Calculated properties

Q: What does r2SCAN give for Sn-site Al in La2 Pt3 Sn1 (P63/mmc, hexagonal) (1 of 6 replaced)?
A: The lattice constant a is 4.523 Å, the cell length c is 16.34 Å, the mean distance between the dopant and its 3 nearest neighbours is 2.435 Å and the relative change in volume per atom is -0.703 %.

Task: estimate the r2SCAN result for Nb1 Sn1 Ti2 (P4/mmm, tetragonal).
Answer: lattice constant a 4.434 Å and cell length c 3.632 Å

Task: estimate the r2SCAN result for Al-site In (site 1 of 3) in Al5 Ti1 (C2/m, monoclinic) (1 of 30 replaced).
Answer: lattice constant a 5.041 Å, cell length b 8.539 Å, cell length c 4.855 Å, mean distance between the dopant and its 12 nearest neighbours 2.899 Å and relative change in volume per atom 1.424 %

Task: estimate the r2SCAN result for Ge1 Hf1 O8 Sn2 (Cmmm, orthorhombic).
Answer: lattice constant a 6.621 Å, cell length b 6.647 Å and cell length c 6.268 Å

Task: estimate the r2SCAN result for beta-mercuric sulfide.
Answer: lattice constant a 5.928 Å
As measured, it has a = 5.86 Å (zinc blende).

Q: What does r2SCAN give for Ni-site Pt (site 3 of 4) in Fe1 Ni1 (R3m, rhombohedral) (Pt doping level: 25%)?
A: The lattice constant a is 2.597 Å, the cell length c is 49.66 Å, the mean distance between the dopant and its 12 nearest neighbours is 2.638 Å and the relative change in volume per atom is 7.604 %.

Q: What does r2SCAN give for InAl4P5 (I-4)?
A: The lattice constant a is 8.783 Å and the cell length c is 5.562 Å.

Task: estimate the r2SCAN result for Ir6 Nb1 W1 (P-6m2, hexagonal).
Answer: lattice constant a 5.530 Å and cell length c 4.418 Å

Task: estimate the r2SCAN result for Te-site Br (site 1 of 4) in Cd7 Se3 Te4 (R3m, rhombohedral) (1 of 12 replaced).
Answer: lattice constant a 4.519 Å, cell length c 77.39 Å, mean distance between the dopant and its 4 nearest neighbours 2.939 Å and relative change in volume per atom 0.580 %

Q: What does r2SCAN give for Ti-site Mg in D1a TiCu4 (1 of 6 replaced)?
A: The lattice constant a is 5.842 Å, the cell length c is 3.615 Å, the mean distance between the dopant and its 12 nearest neighbours is 2.614 Å and the relative change in volume per atom is 0.163 %.

Task: estimate the r2SCAN result for Mg1 Ti1 Zn2 (P4/mmm, tetragonal).
Answer: lattice constant a 4.366 Å and cell length c 3.344 Å

Q: What does PBEsol give for Ge4 S2 Se3 Sn1 (R3m, rhombohedral)?
A: The lattice constant a is 3.907 Å and the cell length c is 49.34 Å.

Task: estimate the r2SCAN result for rock-salt SrS (Fm-3m).
Answer: lattice constant a 6.047 Å, theoretical density 3.596 g cm⁻³, mean NN distance 3.023 Å and shortest interatomic distance 3.023 Å
In the lab, it shows a = 6.01 Å (rock salt) and a density of 3.643 g/cm³.

Q: What does r2SCAN give for Mg-site Li in Mg1 Rh1 Zn1 (I4mm, tetragonal) (1 of 9 replaced)?
A: The lattice constant a is 3.140 Å, the cell length c is 8.958 Å, the mean distance between the dopant and its 14 nearest neighbours is 2.865 Å and the relative change in volume per atom is -1.194 %.

Q: What does r2SCAN give for Mn substituting for Ir (next to 8 Ir and 4 Rh) in VIr6Rh (P4/mmm) (1 in 24)?
A: The lattice constant a is 3.823 Å, the cell length c is 7.628 Å, the mean distance between the dopant and its 12 nearest neighbours is 2.719 Å and the relative change in volume per atom is -0.089 %.

Q: What does r2SCAN give for Ca-site Sr in Ca1 Pd2 Sb1 (Pnma, orthorhombic) (1 of 8 replaced)?
A: The lattice constant a is 7.676 Å, the cell length b is 7.191 Å, the cell length c is 6.159 Å, the mean distance between the dopant and its 11 nearest neighbours is 3.302 Å and the relative change in volume per atom is 0.913 %.